With vdW-DF-C09, we obtain for rutile vanadium(IV) oxide (P4$_{2}$/mnm, tetragonal) (on the lattice of CrO2) a magnetic moment of 0.33 Bohr magnetons per atom.
Calculations on full-Heusler Co$_{2}$FeAl (+0.75% uniaxial strain along [111]) with PBEsol yield a magnetic moment of 1.23 Bohr magnetons per atom. In the lab, unstrained Co2FeAl (Heusler, Fm-3m) shows a saturation moment per atom of 1.3 μB.
Calculations on DyFe2O6 (P-31m) with HISS yield a magnetic moment of 0.00 Bohr magnetons per atom.
Calculations on TaGaCo$_{2}$ (I4/mmm, tetragonal) with PBEsol+SOC yield a magnetic moment of 0.48 Bohr magnetons per atom.